According to PBE0-D3(BJ), the gas-phase reaction Ge(NiPr2)4 → Ge(NHiPr)(NiPr2)3 + propene (remark: not checked against measurements) has an enthalpy of activation, ΔH‡, at T = 298 K for one step of 257.0 kJ/mol and a STS − S_reactants at 298 K and 1 bar, single step of -12 J/(mol K).

At the ωB97M(2)//PBE0-D3(BJ) level, the gas-phase reaction TiCp2Cl2 + HF → TiCp2FCl + HCl (remark: not checked against measurements; the barrier from the reactants' complex may be much higher) shows an enthalpy of activation at 298 K (one step, relative to separated reactants) of 43.6 kJ/mol.

According to r2SCAN-D4//PBE0-D3(BJ), the gas-phase reaction Al(N(CH3)2)2I → AlH(N(CH3)2)I + CH3NCH2 (remark: the same calculation in ωB97M-V missed its lab check on main-group barriers; the saddle lies below the separated products) has a ΔH‡ at 298 K for one step of 157.4 kJ/mol.

At the PBE0-D3(BJ)//ωB97X-D3(BJ) level, the gas-phase oxidative addition PtCl2(CO)2 + CH3OH → PtH(CH3O)Cl2(CO)2 (remark: the same calculation in ωB97M-V missed its lab check on activation energies) shows a ΔH‡ (298 K, singlet path, vs. separated reactants) of 258.5 kJ/mol.

According to PBE0-D3(BJ), the gas-phase reaction HfCp2Cl2 + H2O → HfCpCl2(OH) + CpH (remark: not checked against measurements; the barrier from the reactants' complex may be much higher) has an enthalpy of activation at 298 K (one step, relative to separated reactants) of 74.1 kJ/mol and a ΔS_act at 298 K, 1 bar (one step, reactants at infinite separation) of -146 J/(mol K).

At the PBE0-D3(BJ) level, the gas-phase reaction Ga(nBu)Cl2 → GaHCl2 + C4H8 (C4H8: 1-butene) (remark: the same calculation in ωB97M-V missed its lab check) shows an enthalpy of activation, ΔH‡, at T = 298 K for one step of 171.7 kJ/mol and a STS − S_reactants at 298 K and 1 bar, single step of -8 J/(mol K).

At the ωB97M-V//ωB97X-D3(BJ) level, the gas-phase protolysis Pt(acac)2 + HCOOH → Pt(HCOO)(acac) + Hacac (Hacac: acetylacetone (enol), acac: acetylacetonate) (remark: this method missed its lab check on activation energies; the saddle lies below the separated products; part of the path wasn't followed, so the barrier may be higher) shows a ΔH‡ (298 K, singlet path, vs. separated reactants) of 35.2 kJ/mol.

According to r2SCAN-D4//ωB97X-D3(BJ), the gas-phase reaction MoOF4 + HOSiH2OSiH2OH → Mo(OSiH2OSiH2OH)(OH)F4 (path: proton relay through the neighboring OH; second reactant: a molecular model of a pair of neighbouring silanols; surface modeled: silica) (remark: not checked against measurements; the direct proton transfer may be lower) has a ΔH‡ (298 K, singlet path, vs. separated reactants) of 26.2 kJ/mol.

At the PW6B95-D3(BJ)//ωB97X-D3(BJ) level, the gas-phase reaction Ru(C2H5)Cp(CO)2 + cyclo[NHSiH2NHSiH2] → Ru(NHSiH2NHSiH2CH2CH3)Cp(CO)2 (second reactant: a molecular model of a silazane ring of two Si; surface modeled: silicon nitride) (remark: not checked against measurements; a structure keeps a stray imaginary mode) shows a ΔH‡ (298 K, singlet path, vs. separated reactants) of 199.7 kJ/mol.

According to PW6B95-D3(BJ)//ωB97X-D3(BJ), the gas-phase abstraction Ru(EtCp)2 + OH → Ru(cyclo[C(CH2CH2)CHCHCHCH])(EtCp) + H2O (remark: the same calculation in ωB97M-V missed its lab check on activation energies) has an activation enthalpy at 298 K relative to the separated reactants on the doublet surface of -18.3 kJ/mol.

According to PBE0-D3(BJ)//ωB97X-D3(BJ), the gas-phase protolysis Rh(acac)3 + HCl → Rh(acac)2Cl + Hacac (Hacac: acetylacetone (enol), acac: acetylacetonate) (remark: the same calculation in ωB97M-V missed its lab check on activation energies) has a ΔH‡ (298 K, singlet path, vs. separated reactants) of 91.3 kJ/mol.

At the ωB97M(2)//PBE0-D3(BJ) level, the gas-phase reaction MoEt5 → MoHEt4 + C2H4 (remark: not checked against measurements) shows an enthalpy of activation, ΔH‡, at T = 298 K for one step of 94.9 kJ/mol.

According to r2SCAN-D4//ωB97X-D3(BJ), the gas-phase protolysis WCl5 + HCOOH → W(HCOO)Cl4 + HCl (remark: the same calculation in ωB97M-V missed its lab check on activation energies; strong spin-orbit coupling is left out) has an activation enthalpy at 298 K relative to the separated reactants on the doublet surface of 3.3 kJ/mol.

At the ωB97M(2)//PBE0-D3(BJ) level, the gas-phase reaction SiH2I2 + NH3 → SiH2I(NH2) + HI (remark: not checked against measurements; the barrier from the reactants' complex may be much higher) shows an enthalpy of activation at 298 K (one step, relative to separated reactants) of 17.1 kJ/mol.

At the ωB97M-V//ωB97X-D3(BJ) level, the gas-phase reaction Si(CH3)3(N(CH3)2) + Si(OCH3)(OSiH3)3 → Si(CH3)3(OSi(OSiH3)3) + N(CH3)3 (second reactant: a molecular model of a methoxy group; surface modeled: silica) (remark: not checked against measurements) shows a ΔH‡ (298 K, singlet path, vs. separated reactants) of 254.2 kJ/mol.

According to r2SCAN-D4//PBE0-D3(BJ), the gas-phase reaction SiH(NMe2)3 + HF → SiHF(NMe2)2 + HNMe2 (remark: not checked against measurements; the barrier from the reactants' complex may be much higher) has an enthalpy of activation at 298 K (one step, relative to separated reactants) of -6.4 kJ/mol.

At the CCSD(T)//PBE0-D3(BJ) level, the gas-phase reaction In(iPr)3 → InH(iPr)2 + propene (remark: not checked against measurements) shows an enthalpy of activation, ΔH‡, at T = 298 K for one step of 138.0 kJ/mol.

According to PBE0-D3(BJ)//ωB97X-D3(BJ), the gas-phase reaction Si(CH3)3(NHSi(CH3)3) + Si(NH2)(OSiH3)3 → Si(CH3)3(NHSi(OSiH3)3) + Si(CH3)3(NH2) (second reactant: a molecular model of an amino group on oxide; surface modeled: silicon oxynitride) (remark: not checked against measurements) has a ΔH‡ (298 K, singlet path, vs. separated reactants) of 120.1 kJ/mol.

According to PW6B95-D3(BJ)//ωB97X-D3(BJ), the gas-phase oxygen transfer MoI4 + N2O → MoOI4 + N2 (remark: the same calculation in ωB97M-V missed its lab check on activation energies; spin-contaminated) has a ΔH‡ (298 K, singlet path, vs. separated reactants) of 134.8 kJ/mol.

At the RPBE//PBE0-D3(BJ) level, the gas-phase reaction Cu(iPr-amd) → CuH + CH3CH(CH3)NC(CH3)NC(CH3)CH3 (iPr-amd: N,N'-diisopropylacetamidinate) (remark: the same calculation in ωB97M-V missed its lab check on main-group barriers; the saddle lies below the separated products) shows a ΔH‡ at 298 K for one step of 42.5 kJ/mol.

According to PBE0-D3(BJ)//ωB97X-D3(BJ), the gas-phase reaction between Si(OCH3)4 and atomic H yielding Si(OCH2)(OCH3)3 and H2 by abstraction (remark: the same calculation in ωB97M-V missed its lab check on activation energies) has an activation enthalpy at 298 K relative to the separated reactants on the doublet surface of 13.3 kJ/mol.

At the ωB97M-V//PBE0-D3(BJ) level, the gas-phase reaction Rh(acac)3 + H2 → RhH(acac)2 + Hacac (acac: acetylacetonato) (remark: not checked against measurements; oxidative addition wasn't searched) shows an enthalpy of activation at 298 K (one step, relative to separated reactants) of 157.9 kJ/mol, an apparent Gibbs free energy barrier of the single step at 298 K and 1 bar, relative to infinitely separated reactants of 184 kJ/mol, an apparent Gibbs free energy barrier of the single step at 500 K and 1 bar, relative to infinitely separated reactants of 203 kJ/mol and an apparent Gibbs free energy barrier of the single step at 700 K and 1 bar, relative to infinitely separated reactants of 221 kJ/mol.

According to ωB97M(2)//PBE0-D3(BJ), the gas-phase reaction HfCl3(NiPr2) → HfCl3(NHiPr) + propene (remark: not checked against measurements) has an enthalpy of activation, ΔH‡, at T = 298 K for one step of 281.5 kJ/mol.

According to ωB97M(2)//PBE0-D3(BJ), the gas-phase reaction BMe2(NHiPr) → BMe2(NH2) + propene (remark: not checked against measurements) has an enthalpy of activation, ΔH‡, at T = 298 K for one step of 354.8 kJ/mol.